First-principles data

1. MgNi2(PO4)2 (No. 15): r2SCAN+U EFG Vzz (Mg) 1.27 ×10²¹ V/m², asymmetry parameter of the electric field gradient at Mg 0.33, magnitude of e²qQ/h at the Mg site 6.10 MHz, highest-frequency Mg NQR line 1.79 MHz
2. Pb4GeS5 (No. 79): r2SCAN+rVV10 EFG Vzz (Pb) 1.59 ×10²¹ V/m², asymmetry parameter of the electric field gradient at Pb 0.43, EFG Vzz (Ge) -11.2 ×10²¹ V/m², asymmetry parameter of the electric field gradient at Ge 0.00, magnitude of e²qQ/h at the Ge site 53.3 MHz, highest-frequency Ge NQR line 8.88 MHz
3. ThMgZn4 (No. 191): r2SCAN meta-GGA EFG Vzz (Th) -3.41 ×10²¹ V/m², asymmetry parameter of the electric field gradient at Th 0.00, magnitude of e²qQ/h at the Th site 256 MHz, highest-frequency Th NQR line 76.9 MHz, EFG Vzz (Mg) -0.86 ×10²¹ V/m², asymmetry parameter of the electric field gradient at Mg 0.00
4. ScPd2Ga2Sn (No. 164): r2SCAN meta-GGA EFG Vzz (Sn) -11.2 ×10²¹ V/m², asymmetry parameter of the electric field gradient at Sn 0.00
5. Mg3NiCu2 (Cmmm): r2SCAN meta-GGA EFG Vzz (Ni) -0.64 ×10²¹ V/m², asymmetry parameter of the electric field gradient at Ni 0.10, magnitude of e²qQ/h at the Ni site 2.51 MHz, highest-frequency Ni NQR line 1.26 MHz, EFG Vzz (Cu) 0.67 ×10²¹ V/m², asymmetry parameter of the electric field gradient at Cu 0.04
6. CaNi2(P2O7)2 (No. 1): r2SCAN+U EFG Vzz (Ca) 5.17 ×10²¹ V/m², asymmetry parameter of the electric field gradient at Ca 0.38, magnitude of e²qQ/h at the Ca site 5.10 MHz, highest-frequency Ca NQR line 1.08 MHz
7. Ta3WSeS7 (No. 160): r2SCAN+rVV10 EFG Vzz (W) -17.7 ×10²¹ V/m², asymmetry parameter of the electric field gradient at W 0.00, EFG Vzz (Se) -10.0 ×10²¹ V/m², asymmetry parameter of the electric field gradient at Se 0.00
8. BaCaAlF7 (P2/c): r2SCAN meta-GGA EFG Vzz (Ba) 8.14 ×10²¹ V/m², asymmetry parameter of the electric field gradient at Ba 0.62, magnitude of e²qQ/h at the Ba site 46.4 MHz, highest-frequency Ba NQR line 24.7 MHz, EFG Vzz (Al) -0.30 ×10²¹ V/m², asymmetry parameter of the electric field gradient at Al 0.67